Computed values

Within DFT (r2SCAN), an In atom (bonded to 5 O; 2.90 Å from the defect) at an O vacancy (charge 0; the missing O was bonded to 1 In, 1 Ga and 1 Zn; nearest metals In at 1.8 Å, Zn at 1.9 Å, Ga at 2.3 Å, In at 2.9 Å and In at 3.5 Å) in InGaZnO4 with an amorphous structure (remark: such values missed their lab check, which had only other elements; a learned potential made the glass) is found to have a ¹¹⁵In C_Q of 268 MHz and an electric-field-gradient (EFG) asymmetry η of 0.30.